Calculated properties

- Na₃Mn₂BiO₆ (space group #5), +1.5% biaxial strain in the (001) plane: r²SCAN longest distance from O to its first shell of neighbours 2.014 Å, strain normal to the (001) plane -0.844 %
- Cu3AgNb4O12 (space group P1), at 7.5 GPa: r²SCAN longest distance from O to its first shell of neighbours 2.210 Å, change in volume -3.771 %